{"formula": "Ta4Ti3VFe4", "sg": "#10", "xc": "PET-OMat-S (machine-learned potential)", "heat of formation [eV atom⁻¹]": -0.2}